Computed values

## monoclinic CsLiAs (#12)
r2SCAN+rVV10 shifted to the HSE06 gap results
refractive index at 589 nm (at 31° from c): 2.91
refractive index at 589 nm (along b): 3.15
refractive index at 589 nm (at 39° from a): 3.24

## monoclinic CdZn2PBr3 (#6)
r2SCAN+rVV10 shifted to the HSE06 gap results
refractive index at 589 nm (at 23° from c): 2.24
refractive index at 589 nm (along b): 2.26
refractive index at 589 nm (at 23° from a): 2.28

## Tl2TiO3 (Pnma)
r2SCAN shifted to the HSE06 gap results
refractive index at 589 nm (along a): 2.37
refractive index at 589 nm (along b): 2.35
refractive index at 589 nm (along c): 2.46

## AgBiOS (Pcca)
r2SCAN shifted to the HSE06 gap results
refractive index at 589 nm (along a): 3.29
refractive index at 589 nm (along b): 3.14
refractive index at 589 nm (along c): 3.33

## rhombohedral ZnSc2GeO6 (#146)
r2SCAN shifted to the HSE06 gap results
refractive index at 589 nm (across c): 2.03
refractive index at 589 nm (along c): 1.99

## monoclinic HgIr2O6 (#12)
r2SCAN shifted to the HSE06 gap results
refractive index at 589 nm (at 5° from a): 1.29
refractive index at 589 nm (along b): 1.95
refractive index at 589 nm (nearly perpendicular to the ab plane): 1.67

## monoclinic CsNaRuBr6 (#5)
r2SCAN+rVV10 shifted to the HSE06 gap results
refractive index at 589 nm (at 17° from c): 2.03
refractive index at 589 nm (at 20° from a): 2.14
refractive index at 589 nm (along b): 2.27

## triclinic C9H6N2O5 (#2)
r2SCAN+rVV10 shifted to the HSE06 gap results
refractive index at 589 nm (at 45° from b): 1.49
refractive index at 589 nm (at 37° from a): 1.99
refractive index at 589 nm (at 51° from c): 2.31

## monoclinic AsSBr (#14)
r2SCAN+rVV10 shifted to the HSE06 gap results
refractive index at 589 nm (at 3° from a): 2.45
refractive index at 589 nm (along b): 2.79
refractive index at 589 nm (nearly perpendicular to the ab plane): 2.81

## triclinic Bi2CdF12 (#2)
r2SCAN+rVV10 shifted to the HSE06 gap results
refractive index at 589 nm (at 43° from c): 1.63
refractive index at 589 nm (at 40° from b): 1.64
refractive index at 589 nm (at 41° from a): 1.65

## BiOF (Pbcm)
r2SCAN shifted to the HSE06 gap results
refractive index at 589 nm (along a): 2.10
refractive index at 589 nm (along b): 2.20
refractive index at 589 nm (along c): 2.19
expt.: BiOF (zavaritskite, P4/nmm): refractive index = 2.213 (at 589 nm, in the basal plane), refractive index = 2.213 (at 589 nm)

## monoclinic TlAlBr4 (#13)
r2SCAN shifted to the HSE06 gap + SOC results
refractive index at 589 nm (at 31° from c): 1.92
refractive index at 589 nm (along b): 1.96
refractive index at 589 nm (at 14° from a): 1.97

## orthorhombic MnGa2PoO8 (#65)
r2SCAN shifted to the HSE06 gap results
refractive index at 589 nm (along a): 2.81
refractive index at 589 nm (along b): 2.62
refractive index at 589 nm (along c): 2.85

## rhombohedral BiNiO3 (bismuth nickel oxide) (#146)
r2SCAN+U shifted to the HSE06 gap results
refractive index at 589 nm (across c): 4.24
refractive index at 589 nm (along c): 3.23

## monoclinic Cs2NpO2Cl4 (cesium neptunyl(VI) tetrachloride) (#12)
r2SCAN+rVV10 shifted to the HSE06 gap results
refractive index at 589 nm (at 44° from c): 1.72
refractive index at 589 nm (at 33° from a): 1.75
refractive index at 589 nm (along b): 1.76

## monoclinic CoSi3P3 (#4)
r2SCAN shifted to the HSE06 gap results
refractive index at 589 nm (along b): 4.61
refractive index at 589 nm (nearly perpendicular to the bc plane): 4.70
refractive index at 589 nm (at 4° from c): 4.92

## Li2HgO2 (I4/mmm)
r2SCAN shifted to the HSE06 gap results
refractive index at 589 nm (across c): 2.12
refractive index at 589 nm (along c): 2.56

## monoclinic Cu2HfTeSe2 (#12)
r2SCAN shifted to the HSE06 gap results
refractive index at 589 nm (perpendicular to the bc plane): 3.44
refractive index at 589 nm (along b): 3.56
refractive index at 589 nm (along c): 3.74

## monoclinic C4H8ErNO8 (#4)
r2SCAN+rVV10 shifted to the HSE06 gap results
refractive index at 589 nm (along b): 1.61
refractive index at 589 nm (at 27° from c): 1.62
refractive index at 589 nm (at 30° from a): 1.66

## triclinic C22H28Cl6O2Sn2 (#2)
r2SCAN+rVV10 shifted to the HSE06 gap results
refractive index at 589 nm (at 42° from c): 1.71
refractive index at 589 nm (at 48° from a): 1.83
refractive index at 589 nm (at 31° from b): 1.95

## monoclinic GaAlF4 (#12)
r2SCAN+rVV10 shifted to the HSE06 gap results
refractive index at 589 nm (at 12° from c): 1.65
refractive index at 589 nm (at 14° from a): 1.71
refractive index at 589 nm (along b): 1.74

## monoclinic Sr3Ce2ZrP6 (#12)
r2SCAN+rVV10 shifted to the HSE06 gap results
refractive index at 589 nm (at 5° from a): 3.32
refractive index at 589 nm (along b): 3.36
refractive index at 589 nm (nearly perpendicular to the ab plane): 3.04

## monoclinic C6H10N8S2 (#15)
r2SCAN+rVV10 shifted to the HSE06 gap results
refractive index at 589 nm (at 36° from c): 1.58
refractive index at 589 nm (at 38° from a): 1.89
refractive index at 589 nm (at 5° from b): 1.90

## InAlSe3 (C2/m)
r2SCAN+rVV10 shifted to the HSE06 gap results
refractive index at 589 nm (along a): 2.93
refractive index at 589 nm (along b): 3.10
refractive index at 589 nm (perpendicular to the ab plane): 3.53

## monoclinic SrAgF4 (#12)
r2SCAN shifted to the HSE06 gap results
refractive index at 589 nm (at 33° from a): 1.50
refractive index at 589 nm (along b): 1.67
refractive index at 589 nm (at 43° from c): 1.72

## monoclinic Mg2Nb2VO8 (#15)
r2SCAN+U shifted to the HSE06 gap results
refractive index at 589 nm (at 38° from c): 2.54
refractive index at 589 nm (along b): 2.77
refractive index at 589 nm (at 39° from a): 2.80

## monoclinic MnH2P4O12 (#14)
r2SCAN+U shifted to the HSE06 gap results
refractive index at 589 nm (at 32° from a): 1.57
refractive index at 589 nm (at 30° from c): 1.58
refractive index at 589 nm (along b): 1.62

## CuSc2InS4 (Cmcm)
r2SCAN shifted to the HSE06 gap results
refractive index at 589 nm (along a): 3.52
refractive index at 589 nm (along b): 3.18
refractive index at 589 nm (along c): 3.47

## C8H10O4 (P-1)
r2SCAN+rVV10 shifted to the HSE06 gap results
refractive index at 589 nm (at 32° from c): 1.56
refractive index at 589 nm (at 48° from b): 1.61
refractive index at 589 nm (at 20° from a): 1.76

## monoclinic Na3Tb2TmS6 (#12)
r2SCAN shifted to the HSE06 gap results
refractive index at 589 nm (perpendicular to the ab plane): 2.22
refractive index at 589 nm (along a): 2.37
refractive index at 589 nm (along b): 2.37

## hexagonal LaMg3P3 (#194)
r2SCAN shifted to the HSE06 gap results
refractive index at 589 nm (across c): 3.45
refractive index at 589 nm (along c): 3.60

## C14H10Br2Cu2N4 (C2/c)
r2SCAN+rVV10 shifted to the HSE06 gap results
refractive index at 589 nm (at 10° from c): 1.54
refractive index at 589 nm (nearly perpendicular to the bc plane): 1.75
refractive index at 589 nm (along b): 2.28